Simulation summary

crystal  symmetry  case  theory  result
Hf0.233Mg0.767Rh  Pm-3m  random alloy  r2SCAN meta-GGA  mean nearest neighbour distances (Hf–Rh) 2.70 Å; mean nearest neighbour distances (Mg–Rh) 2.71 Å
Zr5Ag0.714Al0.286Sb3  P63/mcm  random-alloy phase  r2SCAN meta-GGA  mean nearest neighbour distances (Zr–Ag) 2.83 Å; mean nearest neighbour distances (Zr–Al) 2.79 Å; mean nearest neighbour distances (Ag–Ag) 2.97 Å; mean nearest neighbour distances (Ag–Al) 2.89 Å; mean nearest neighbour distances (Al–Al) 2.96 Å
NiZn0.238Sc0.762Sb  F-43m  random-alloy phase  r2SCAN meta-GGA  mean nearest neighbour distances (Ni–Zn) 2.58 Å; mean nearest neighbour distances (Ni–Sc) 2.63 Å
ZnO0.923S0.077  F-43m  random alloy  r2SCAN meta-GGA  mean nearest neighbour distances (Zn–O) 1.98 Å; mean nearest neighbour distances (Zn–S) 2.26 Å
Ca1.5Bi0.5Ru2O7  Fd-3m  random alloy  r2SCAN meta-GGA  mean nearest neighbour distances (Ca–O) 2.21 Å; mean nearest neighbour distances (Bi–O) 2.21 Å
Ni0.5Fe0.5CO3  R-3c  random-alloy phase  r²SCAN+U  mean nearest neighbour distances (Ni–O) 2.09 Å; mean nearest neighbour distances (Fe–O) 2.14 Å
MoS1.487O0.513  R3m  random-alloy phase  r²SCAN+rVV10  mean nearest neighbour distances (Mo–S) 2.40 Å; mean nearest neighbour distances (Mo–O) 2.05 Å
Ti5Si0.75Ga2.25  P63/mcm  random-alloy phase  r2SCAN meta-GGA  mean nearest neighbour distances (Ti–Si) 2.67 Å; mean nearest neighbour distances (Ti–Ga) 2.71 Å; mean nearest neighbour distances (Si–Si) 3.10 Å; mean nearest neighbour distances (Si–Ga) 3.11 Å; mean nearest neighbour distances (Ga–Ga) 3.08 Å
Ga0.933B0.067N  P63mc  random-alloy phase  r2SCAN meta-GGA  mean nearest neighbour distances (Ga–N) 1.94 Å; mean nearest neighbour distances (B–N) 1.67 Å
Cu0.125Ag0.875GaSe2  I-42d  random-alloy phase  r2SCAN meta-GGA  mean nearest neighbour distances (Cu–Se) 2.46 Å; mean nearest neighbour distances (Ag–Se) 2.64 Å
Al3InC3  R-3m  random-alloy phase  r2SCAN meta-GGA  mean nearest neighbour distances (Al–C) 2.09 Å; mean nearest neighbour distances (In–C) 2.27 Å
CuAl0.875Ga0.125Te2  I-42d  random alloy  r²SCAN+rVV10  mean nearest neighbour distances (Al–Te) 2.63 Å; mean nearest neighbour distances (Ga–Te) 2.64 Å
Mo0.872Sn0.128S2  R3m  random alloy  r²SCAN+rVV10  mean nearest neighbour distances (Mo–S) 2.41 Å; mean nearest neighbour distances (Sn–S) 2.56 Å
SrAg0.75Cu0.25As  P63/mmc  random-alloy phase  r2SCAN meta-GGA  mean nearest neighbour distances (Ag–As) 2.62 Å; mean nearest neighbour distances (Cu–As) 2.47 Å
Mg0.25Mn0.75Se  F-43m  random-alloy phase  r²SCAN+rVV10  mean nearest neighbour distances (Mg–Se) 2.56 Å; mean nearest neighbour distances (Mn–Se) 2.52 Å
HfS1.872O0.128  P-3m1  random alloy  r²SCAN+rVV10  mean nearest neighbour distances (Hf–S) 2.54 Å; mean nearest neighbour distances (Hf–O) 2.10 Å
LaRu1.5Pt0.5  Fd-3m  random-alloy phase  r2SCAN meta-GGA  mean nearest neighbour distances (Ru–Ru) 2.71 Å; mean nearest neighbour distances (Ru–Pt) 2.77 Å; mean nearest neighbour distances (Pt–Pt) 2.76 Å
Zn0.25Fe0.75V2O4  I41/a  random-alloy phase  r²SCAN+U  mean nearest neighbour distances (Zn–O) 1.98 Å; mean nearest neighbour distances (Fe–O) 2.01 Å
BaAl2Ge1.5Si0.5  I4/mmm  random-alloy phase  r2SCAN meta-GGA  mean nearest neighbour distances (Al–Ge) 2.58 Å; mean nearest neighbour distances (Al–Si) 2.54 Å
Ag0.254Al0.746  Fm-3m  random-alloy phase  r2SCAN meta-GGA  mean nearest neighbour distances (Ag–Ag) 2.92 Å; mean nearest neighbour distances (Ag–Al) 2.84 Å; mean nearest neighbour distances (Al–Al) 2.85 Å
Gd2Ti0.5Sn1.5O7  Fd-3m  random-alloy phase  r2SCAN meta-GGA  mean nearest neighbour distances (Ti–O) 1.97 Å; mean nearest neighbour distances (Sn–O) 2.05 Å
Nb3Te0.5Ga0.5  Pm-3n  random-alloy phase  r2SCAN meta-GGA  mean nearest neighbour distances (Nb–Te) 2.94 Å; mean nearest neighbour distances (Nb–Ga) 2.89 Å
Ti0.95Hf0.05O2  Pbca  random-alloy phase  r2SCAN meta-GGA  mean nearest neighbour distances (Ti–O) 1.96 Å; mean nearest neighbour distances (Hf–O) 2.06 Å
TaTiGaC  P63/mmc  random alloy  r2SCAN meta-GGA  mean nearest neighbour distances (Ta–C) 2.16 Å; mean nearest neighbour distances (Ti–C) 2.13 Å